Simulation summary

Al$_5$Ga$_3$C$_2$O$_8$ (P1) was studied in PBEsol, where its density equals 3.535 g/cm^3, its nearest-neighbor distance averaged over all atoms equals 1.823 angstrom, its lattice constant a equals 5.222 angstrom, its lattice parameter b equals 5.226 angstrom, its cell length c equals 9.219 angstrom and its average distance between Al and its 4 nearest neighbours equals 1.842 angstrom.